Relaxed structures from a DFT study of the aqueous cleavage of the Si-N bond of Si(NH2)2F-N(SiH3)2 (a cluster model of silicon nitride) by HO2⁻ (keeping its O-O bond); 3 further explicit waters

They can include metastable forms and fragments. Learned potentials proposed many of the starting structures.

The reactants' complex (1 F, 17 H, 3 N, 5 O and 3 Si atoms, charge -1, singlet), relaxed in B3LYP-D4 in a continuum of water:
29
pbc="F F F"
N 1.573 -0.87 -1.312
Si -0.069 -0.914 -1.802
N -0.566 0.602 -2.346
F -0.256 -1.901 -3.089
N -1.033 -1.584 -0.539
Si -2.373 -0.651 0.092
Si -0.806 -3.211 0.048
O 2.219 1.18 0.552
O 0.925 1.496 1.156
O 1.546 3.33 2.932
O 0.417 -0.469 2.816
O -0.175 3.042 -0.623
H 0.258 2.457 0.085
H 1.925 -1.644 -0.748
H -0.402 1.464 -1.816
H -1.326 0.699 -3.015
H -2.943 -1.448 1.209
H -1.945 0.669 0.604
H -3.431 -0.447 -0.928
H 0.302 -3.829 -0.72
H -0.448 -3.209 1.49
H -2.037 -4.022 -0.118
H 0.607 0.262 2.144
H 1.977 0.483 -0.11
H 1.314 2.634 2.237
H 0.365 -1.286 2.3
H 2.26 -0.653 -2.037
H 1.605 4.161 2.438
H 0.516 3.66 -0.9

The products' complex (1 F, 17 H, 3 N, 5 O and 3 Si atoms, charge -1, singlet), relaxed in B3LYP-D4 in a continuum of water:
29
pbc="F F F"
N -1.474 -0.002 0.92
Si -1.786 -0.054 -1.018
N -2.979 1.194 -0.856
F -2.034 -0.2 -2.704
N 1.566 -1.068 0.953
Si 1.806 -2.395 -0.118
Si 2.106 -0.868 2.573
O -0.189 0.4 -1.352
O 0.552 1.166 -0.345
O -0.969 3.34 -0.539
O -2.127 -1.683 -0.768
O 2.849 1.548 -1.511
H -3.611 1.353 -1.639
H -1.208 0.928 1.252
H -3.471 1.335 0.024
H 1.251 -0.182 0.482
H 2.503 -1.973 -1.362
H 0.536 -3.049 -0.529
H 2.639 -3.417 0.569
H 1.138 -0.029 3.329
H 3.436 -0.204 2.689
H 2.212 -2.199 3.223
H -2.298 -0.306 1.445
H -0.294 2.606 -0.432
H -1.785 2.819 -0.703
H -2.347 -2.158 -1.582
H -0.702 -0.628 1.175
H 2.74 2.31 -2.096
H 1.94 1.416 -1.08

An intermediate (1 F, 17 H, 3 N, 5 O and 3 Si atoms, charge -1, singlet), relaxed in B3LYP-D4 in a continuum of water:
29
pbc="F F F"
N -1.403 -0.469 1.387
Si -0.183 0.305 0.039
N 0.954 1.186 -1.321
F -0.737 1.874 0.514
N 1.167 0.426 1.286
Si 2.278 -0.878 1.442
Si 1.277 1.849 2.245
O -1.551 0.383 -1.109
O -1.701 -0.8 -1.974
O -3.312 -2.062 -0.388
O 0.319 -1.25 -0.474
O -0.175 0.001 -3.899
H 0.671 0.914 -2.273
H -2.129 -1.047 0.939
H 0.896 2.206 -1.265
H 1.939 0.938 -1.209
H 3.269 -0.543 2.505
H 3.079 -1.151 0.217
H 1.655 -2.163 1.865
H 1.521 3.095 1.466
H 2.437 1.723 3.173
H 0.093 2.094 3.114
H -1.881 0.252 1.934
H -2.698 -1.623 -1.073
H -3.045 -2.993 -0.371
H -0.324 -1.487 -1.187
H -0.903 -1.063 2.052
H -0.831 -0.34 -3.195
H -0.681 0.626 -4.438

An intermediate (1 F, 17 H, 3 N, 5 O and 3 Si atoms, charge -1, singlet), relaxed in B3LYP-D4 in a continuum of water:
29
pbc="F F F"
N 0.386 0.263 1.956
Si -0.313 0.415 0.337
N -1.516 -0.782 -0.137
F -1.619 1.354 1.064
N 0.091 1.806 -0.686
Si -0.463 3.378 -0.204
Si 0.936 1.563 -2.178
O -0.685 -2.073 2.816
O -2.022 -1.98 2.262
O 0.934 -3.188 0.797
O 0.956 -0.63 -0.383
O 0.86 -2.316 -2.545
H -2.444 -0.415 -0.34
H 0.151 1.006 2.612
H -1.251 -1.446 -0.862
H 0.869 -3.188 -2.123
H -0.189 3.664 1.227
H -1.9 3.645 -0.475
H 0.3 4.39 -0.987
H 2.378 1.235 -2.017
H 0.315 0.513 -3.022
H 0.874 2.83 -2.957
H -1.857 -1.62 1.323
H 0.981 -2.32 0.337
H 0.36 -2.984 1.565
H 1.866 -0.356 -0.197
H 1.387 0.076 2.012
H 0.892 -1.68 -1.789
H -0.277 -1.16 2.593

An intermediate (1 F, 17 H, 3 N, 5 O and 3 Si atoms, charge -1, singlet), relaxed in B3LYP-D4 in a continuum of water:
29
pbc="F F F"
N 1.121 -0.16 -0.039
Si -0.761 0.442 -0.114
N -1.107 -0.733 1.121
F -2.363 1.085 0.003
N -0.948 0.083 -1.826
Si -0.264 -1.29 -2.632
Si -2.028 1.093 -2.748
O 0.425 0.074 3.396
O 1.737 -0.061 2.746
O 2.08 2.454 1.975
O -0.117 1.961 0.243
O 1.967 -2.64 2.381
H -0.204 -0.16 2.664
H 1.443 -0.073 0.955
H -0.605 -1.62 1.118
H -2.09 -0.904 1.324
H 1.036 -0.988 -3.29
H -1.199 -1.779 -3.675
H -0.025 -2.383 -1.654
H -3.458 0.713 -2.631
H -1.654 0.943 -4.181
H -1.878 2.523 -2.389
H 1.292 -1.136 -0.296
H 1.352 2.449 1.322
H 1.391 -2.83 1.626
H 2.033 1.516 2.33
H 1.738 0.416 -0.617
H -0.794 2.641 0.363
H 1.88 -1.64 2.525

An intermediate (1 F, 17 H, 3 N, 5 O and 3 Si atoms, charge -1, singlet), relaxed in B3LYP-D4 in a continuum of water:
29
pbc="F F F"
N -1.109 -1.564 1.497
Si 0.096 -0.698 0.412
N 0.719 0.457 1.927
F 1.299 -1.857 0.943
N 1.381 0.058 -0.672
Si 0.915 1.417 -1.615
Si 2.959 -0.621 -0.701
O -0.385 -1.717 -1.015
O -1.599 -2.513 -0.779
O -3.179 -0.473 -1.601
O -1.051 0.596 0.063
O -1.597 2.892 1.293
H -0.022 0.652 2.605
H -1.816 -0.97 1.926
H 1.481 0.004 2.437
H 1.074 1.36 1.602
H 2.058 1.778 -2.508
H 0.637 2.657 -0.836
H -0.234 1.192 -2.532
H 3.032 -2.03 -1.178
H 3.806 0.162 -1.65
H 3.676 -0.558 0.604
H -1.655 -2.35 0.251
H -2.964 -0.294 -2.528
H -2.696 -1.313 -1.384
H -1.773 0.332 -0.537
H -0.701 -2.152 2.223
H -1.385 2.031 0.834
H -0.965 3.523 0.918
